Calculations on ordered Ba0.5Sr0.5TiS3 (space group P-6m2, #187) with GGA-PBE yield a lattice constant a of 6.717 Å, a length of lattice vector c of 5.820 Å, a D_calc of 3.747 g/cm^3 and a mean nearest-neighbour distance of 2.617 Å.